DFT results

We ran RPBE//rev-vdW-DF2 on the decomposition of surface-bound CH$_{2}$CH to surface-bound C$_{2}$H$_{2}$ and hydrogen adatom on Co(0001) and found that its E$_{a}$ from the adsorbed reactant is 0.25 eV.

We ran RPBE//rev-vdW-DF2 on SiH$_{2}$N(C(CH$_{3}$)(NCH$_{3}$))(CH$_{3}$)* → SiHN(C(CH$_{3}$)(NCH$_{3}$))(CH$_{3}$)* + H* on the Ru(0001) surface and found that its E$_{a}$ from the adsorbed reactant is 0.03 eV.

When the reaction MoOCl4* → MoOCl3* + Cl* on Mo(110) precovered with 10.7 O per nm² (1.12 nm² cell) is calculated with r2SCAN+rVV10//rev-vdW-DF2 (remark: the same calculation in rev-vdW-DF2 missed its lab check on clean surfaces' barriers; the layer rearranges into a higher form than its reference, and a lower one may exist; a pose with a barely broken bond is lower; an adsorbed state may be short-lived; it may split as it lands; the layer has a lower arrangement that the search missed; the barrier may be far too high, as the path may not begin at the reactant's lowest pose; a lower path, on which other bonds change too, may exist), the E$_{a}$ from the adsorbed reactant is 0.75 eV.

We ran rev-vdW-DF2 on the reaction CO2* → CO* + O* on Al-terminated Al3Ti(110) (remark: this method missed its lab check) and found that its E$_{a}$ from the adsorbed reactant is 0.08 eV and its transition-state energy relative to the gas-phase reactant is -0.74 eV.